| crystal | symmetry | system | theory | remark | result |
|---|---|---|---|---|---|
| a-SiO2 with OH:Si = 1:6 (Si36O75H6 cell) | - | reaction Si-OH + H2 → Si-H + H2O of one molecule with one Si-OH bond, averaged over 3 representative bonds | PBE0-D3(BJ) on r2SCAN+rVV10 geometries | the same calculation in r2SCAN+rVV10 missed its lab check on reaction energies; the glass is a bond-switching model | final-state energy relative to the free reactant molecule and pristine glass (by-product in the gas phase, negative if exoergic) 1.04 eV |
| Si(OEt)4 adsorbed on α-quartz SiO2(0001) with 9.7 geminal silanols per nm² | - | adsorbed without dissociation, 0.70/nm² | rev-vdW-DF2//r2SCAN+rVV10 | the same calculation in r2SCAN+rVV10 missed its lab check | electronic adsorption energy ΔE_ads, exothermic negative -0.74 eV |
| the reactant complex of the gas-phase reaction Si(CH3)3(NHSi(CH3)3) + Si(OH)(CH3)(OSiH3)2 → Si(CH3)(OSiH3)2(OSi(CH3)3) + Si(CH3)3(NH2) | - | singlet; second reactant: a molecular model of a silanol beside a methyl; surface modeled: a low-k organosilicate | ωB97X-D3(BJ) | - | d(H–N) for the bond formed by the reaction 1.87 Å; Mayer bond order (MBO) of the H–N bond created during the reaction 0.09 |
| gaseous CuCl(N2) | - | name: chloro(dinitrogen)copper | ωB97X-D3(BJ) | - | Hirshfeld charge q(Cu) 0.36 e; Hirshfeld charge q(Cl) -0.44 e; Hirshfeld charge on the dinitrogen ligand 0.07 e |
| CH2CNH* → CH2CN* + H* step on the Si-terminated IrSi(011) slab (axes b < a < c) | - | - | harmonic transition-state theory on rev-vdW-DF2 | this method missed its lab check on barriers | log₁₀ of the forward rate constant k_f (s⁻¹) at 200 °C -1.3; log₁₀ of the forward rate constant k_f (s⁻¹) at 300 °C 1.2; log₁₀ of the forward rate constant k_f (s⁻¹) at 400 °C 3.0; log10 of the reverse rate constant in s⁻¹ at 300 °C, per site at unit coverages 2.7; log10 of the reactive sticking coefficient at 300 °C 0.0 |
| OH-terminated amorphous Al2O3 (7.2 OH nm⁻²) | - | reaction Ru(tmm)(CO)3 → Ru(tmm)(CO)2* + CO (Ru(tmm)(CO)3 = tricarbonyl(trimethylenemethane)ruthenium) at a full inhibitor layer of (dimethylamino)trimethylsilane (bound by SiMe3(NMe2) + H* → SiC3H9* + C2H7N; 2.7 per nm²), at a gas pressure of 10 Pa, in a 1.11 nm² simulation cell | transition-state theory on optB88-vdW//r2SCAN+rVV10 | not checked against measurements; a higher saddle may lie on the way; from a constrained structure, not a true saddle; one patch of a glass that a learned potential made; the slab has a lower form; with estimated vibrations | Arrhenius parameter E_a for the rate constant from the adsorbed state at 250 °C 3.26 eV; log10[k(250 °C)/s⁻¹] for the adsorbed precursor state reacting -18.1; log10 of the reactive sticking probability at 250 °C -28.4 |
| NiCl2(10-14) with one added NiCl2 unit | - | reaction Ni* + TMEDA(g) → Ni(TMEDA)* (TMEDA = tetramethylethylenediamine) at the added Ni atom (originally bonded to 4 Cl), periodic surface cell, 1.44 nm² in area | rev-vdW-DF2//r2SCAN+rVV10 | not checked against measurements | ligand uptake energy (negative = exothermic) -2.24 eV |
| an isolated pair of neutral Ru and Os atoms | - | lowest electronic state found, spin-unrestricted | scalar-relativistic MP2 | unlike r2SCAN's | difference between the numbers of majority- and minority-spin electrons at 1.6 Å 0.00; difference between the numbers of majority- and minority-spin electrons at 1.8 Å 0.00; difference between the numbers of majority- and minority-spin electrons at 2 Å 0.00 |
| isolated system of one neutral scandium atom and one neutral technetium atom | - | head-on approach along the lowest potential curve found, at the stated c.m. energy | scalar-relativistic MP2 | not checked against measurements; far from CCSD(T), as second order isn't enough | minimum internuclear distance at a collision energy of 1 eV 1.511 Å; minimum internuclear distance at a collision energy of 3 eV 1.469 Å; minimum internuclear distance at a collision energy of 10 eV 1.371 Å; minimum internuclear distance at a collision energy of 30 eV 1.221 Å |
| TaN | P-6m2, no. 187 | WC-type, uniaxial tension along [10-10], other stress components relaxed | r2SCAN meta-GGA | - | tensile stress (true) at 1% extension 5.80 GPa; tensile stress (true) at 2.5% extension 14.4 GPa; tensile stress (true) at 5% extension 27.7 GPa; tensile stress (true) at 7.5% extension 39.2 GPa; tensile stress (true) at 10% extension 49.0 GPa; tensile stress (true) at 12.5% extension 56.8 GPa |
| Hf(OH)3-OTi(OH)3(aq) | - | starting species, no attack yet on the dash-marked bond | ωB97M-V/SMD//B3LYP-D4 | - | Hf-O Wiberg bond order (bond to the leaving group) 0.81; IAO atomic charge at the Hf centre 1.89 e; IAO charge on the leaving O -0.80 e; orbital energy of the HOMO -10.966 eV; lowest unoccupied molecular orbital (LUMO) energy (state may be diffuse) 0.520 eV |
| isolated system of one neutral sodium atom and one neutral zinc atom | - | head-on approach along the lowest potential curve found, at the stated c.m. energy | scalar-relativistic ωB97M-V | not checked against measurements | minimum internuclear distance at a collision energy of 1000 eV 0.4326 Å; minimum internuclear distance at a collision energy of 3000 eV 0.2852 Å |
| glassy InGaZnO4 | - | Zn atom (bonded to 5 O; 3.42 Å from the defect) at interstitial H (charge -1; as H on metal; nearest metals Zn at 1.7 Å, Zn at 1.7 Å, Ga at 2.8 Å, Zn at 3.4 Å and Ga at 3.5 Å) | r2SCAN meta-GGA | not checked against measurements; a learned potential made the glass; usually not the lowest form at this charge; includes a lasting rearrangement of the glass; without the cell's charged background, about 0.2 eV higher per unit of positive charge; with the core hole its sign may differ | initial-state Zn 1s core-level shift (CLS) from the mean Zn binding energy in the defect-free film 0.03 eV; change in the atom's initial-state Zn 1s binding energy on introducing the defect 0.06 eV |
| RuSi(110)/F/RuSi(110) sandwich (CsCl-type RuSi, 6.7 F atoms per nm²) | - | stacking from bottom to top, close-packed rows parallel | r2SCAN meta-GGA | an idealized interface; a lower structure may exist | electrons lost per unit area by the F (Bader analysis, negative if gained) -5.9 e/nm² |
| rutile TiO2 with 1 Ti replaced by Y and 1 interstitial hydrogen in a supercell of 8 formula units | - | relaxed to zero stress, lowest-energy configuration sampled, SG P1 | DD-PBE0 on r2SCAN+rVV10 geometries | not checked against measurements | theoretical VBM–CBM gap 3.6 eV |
| gaseous Pd(hfac)⁻ | - | singlet, anion of: (hexafluoroacetylacetonato)palladium | ωB97M-V//ωB97X-D3(BJ) | - | triplet energy relative to the singlet (without ZPE) 0.55 eV |